First-principles data

Compound	Symmetry	Method	Volume per atom [A^3/atom]
IrCoTa	P63/mmc, no. 194	GGA-PBEsol	13.6
AlPd5	Cmmm, no. 65	PET-OMat-S (machine-learned potential)	15.0